Calculated properties

[PBEsol on HSE06 geometries] zinc-blende GaP [F-43m], O on P's site next to Zn on Ga's site, charge -1, spin 1/2, about Cs symmetry, nucleus: P with 4 Ga at 2.36 to 2.37 Å, 6.0 Å from the atom with the most spin, mean of 2 alike (remark: this charge is never the stable one; the isotropic part lacks core polarization; in a test radical the isotropic part was over 25% off the all-electron value): isotropic component of the phosphorus-31 hyperfine tensor = 77.3 MHz, b(³¹P) (A∥ = a + 2b) = 4.83 MHz